[rev-vdW-DF2//r2SCAN+rVV10] amorphous SiO2 with 4.1 OH per nm², carrying the product of O-H* + RuCpEt(CO)2 → O-Ru(C5H5)(CO)2* + C2H6, reaction Ru(C5H5)(CO)2* + H2 → RuH(C5H5)(CO)2* + H* (with that H on an atom that held the fragment, and then RuC7H6O2 leaves to the gas), 1.45 nm² periodic slab model (remark: not checked against measurements; one patch of a glass that a learned potential made; the precursor's own reaction is doubtful; the slab has a lower form): energy barrier with respect to the adsorbed state = 1.13 eV, apparent activation energy relative to the separated reactants = 1.04 eV, reaction energy from the separated reactants to the adsorbed products = -0.54 eV, energy of the separated products relative to the separated reactants = 0.29 eV, energy of desorption of the volatile product = 0.83 eV
[optB88-vdW//r2SCAN+rVV10] amorphous Si3N4 surface with 4.3 NH2 and 4.3 NH groups per nm² after MoF6 reacts with N-H* to form N-MoF5* and release HF, reaction MoF5* + H2 → MoHF4* + HF, 1.16 nm² periodic slab model (remark: not checked against measurements; its edge-sharing tetrahedra may be unusually reactive; one patch of a glass that a learned potential made; the precursor's own reaction is doubtful; the saddle may be that of another motion; the slab has a lower form): energy barrier with respect to the adsorbed state = 1.01 eV, apparent activation energy relative to the separated reactants = 0.90 eV
[rev-vdW-DF2//r2SCAN+rVV10] H-terminated Si(100)-(2×1) with one H per dimer atom, reaction Si-H* + ZrCl4 → Si-Cl* + ZrHCl3 (ligand's swap with surface hydrogen), computational cell spanning 1.18 nm^2 (remark: not checked against measurements): ΔE‡ relative to the adsorbed reactants = 1.06 eV, energy of the transition state with respect to the infinitely separated reactants = 0.59 eV, reverse activation energy relative to the adsorbed products = 0.16 eV, effective activation barrier E_eff (maximum height of any state above any preceding state, desorption included) = 1.63 eV
[r2SCAN+rVV10] Cu2O(100) with 5.6 bridging OH per nm² (a model of copper's native oxide), reaction O-H* + Hf(OiPr)4 → O-Hf(OiPr)3* + iPrOH (Hf(OiPr)4 = tetraisopropoxohafnium), 1.43 nm² cell (remark: this method missed its lab check on barriers; crowded by its periodic images; includes a rearrangement of the surface): energy barrier with respect to the adsorbed state = 0.32 eV
[rev-vdW-DF2//r2SCAN+rVV10] adsorbate-free Si(001)-(2×1), reaction PH3(g) → PH2* + H* (dissociative adsorption) at neighbouring atoms of two dimers in one row (bare Ge and bare Ge), 2.36 nm² simulation cell (remark: r2SCAN+rVV10 missed its lab check on barriers; a higher saddle may lie on the way; the adsorbed state is at another site; the path was followed in a higher electronic state): activation energy with respect to the adsorbed reactant = 1.06 eV
[r2SCAN+rVV10] bare α-Al2O3(0001), etch step CF4(g) → CF2 (on 1 O) + 2 F (each on 1 Al) (CF4 breaking its C-F bond), 1.37 nm² cell (remark: not checked against measurements): reaction barrier with respect to the adsorbed reactant = 1.69 eV, E_TS relative to the separated reactants = 1.23 eV, reverse activation barrier, E_a,rev = 3.75 eV, overall activation energy, taken as the largest climb from any state to a later one = 1.69 eV
[HSE06-D3(BJ)//r2SCAN+rVV10] Ge(001)-2x1:Cl, reaction H2(g) + Cl* → H* + HCl(g) (exchange with a surface group; the two bonds swap partners) at a surface Ge atom, 2.56 nm² simulation cell (remark: not checked against measurements): activation energy with respect to the adsorbed reactant = 1.72 eV, TS energy vs. separated reactants = 1.67 eV, reverse activation energy from the adsorbed products = 1.28 eV
[RPBE//r2SCAN+rVV10] slab of GaN(10-10) with one OH adsorbed at each top-layer Ga site and one H at each top-layer N site, etch step *Ga + *OH + HCl(g) → *Ga-Cl + H2O(g) (HCl turning OH into H2O), lateral cell size: 0.99 nm² (remark: not checked against measurements; a higher saddle may lie on the way; the saddle covers only a later part of the step): barrier height above the first point on the reaction path = 0.31 eV, E_TS (relative to separated reactants) = 0.08 eV, ΔE_overall (maximum of later-state minus earlier-state energy, incl. desorption) = 0.31 eV
[r2SCAN+rVV10] bare Ru(0001), etch step ClF3(g) → Cl (on 3 Ru) + F (on 2 Ru) + 2 F (each on 3 Ru) (ClF3 breaking its Cl-F bond), 1.01 nm² cell (remark: not checked against measurements; no saddle was found): forward activation energy, relative to the initial state (IS) = 0.00 eV
[ωB97M-V//r2SCAN+rVV10] hydroxylated bixbyite In2O3(111), with 3.4 bridging OH per nm², reaction O-H* + HfCl4 → O-HfCl3* + HCl (first ligand exchange), 1.78 nm² cell (remark: r2SCAN+rVV10 missed its lab check on barriers; the saddle may be that of another motion): activation energy with respect to the adsorbed reactant = 1.47 eV, TS energy vs. separated reactants = -1.42 eV
[rev-vdW-DF2//r2SCAN+rVV10] amorphous HfO2 with 6.7 OH per nm², etch step HF(g) → F (on 1 Hf) + H (on 1 O) (HF splitting its H-F bond, starting over Hf and O), 1.19 nm² cell (remark: not checked against measurements; one patch of a glass that a learned potential made): reaction barrier with respect to the adsorbed reactant = 0.25 eV, E_TS relative to the separated reactants = -0.57 eV, reverse activation barrier, E_a,rev = 0.32 eV
[rev-vdW-DF2//r2SCAN+rVV10] hydroxylated anatase TiO2(001), with 4.7 terminal OH per nm², reaction OH* + EtSH → SEt* + H2O (surface group's replacement), 1.28 nm² cell (remark: not checked against measurements; the barrier may be largely the molecule's release from another site): activation energy with respect to the adsorbed reactant = 0.80 eV, TS energy vs. separated reactants = 0.24 eV, reverse activation energy from the adsorbed products = 0.18 eV, ΔE‡_overall, largest rise from any state to a subsequent one, desorption step included = 0.90 eV
[RPBE//r2SCAN+rVV10] bare Mo(110), reaction triazole → C2H2N3* + H* (by C-H scission; triazole = 1,2,4-triazole), 1.12 nm² cell (remark: r2SCAN+rVV10 missed its lab check on barriers): energy barrier with respect to the adsorbed state = 0.63 eV, apparent activation energy relative to the separated reactants = -0.15 eV